Simulation summary

Within r2SCAN, barium cuprate in Cmcm, No. 63 is found to have a formation energy of -1.84 eV per atom.